orthorhombic W2CuPd3 (Pmm2, #25) by GGA-PBEsol -> compression modulus 259 GPa
orthorhombic CdZn7Se2Te6 (Pmm2, #25), -0.8% biaxial strain in the (010) plane by HSE -> calculated band gap 1.91 eV